First-principles data

At the r2SCAN level, orthorhombic NiPtCo2 in Cmmm, No. 65 shows a net magnetic moment μ of 1.25 μB per atom.
At the PBEsol level, rhombohedral Hf3TaN4 in R-3m, No. 166 (under 1.5 GPa) shows a density of states within about 0.2 eV of the Fermi energy of 0.339 states/eV per atom.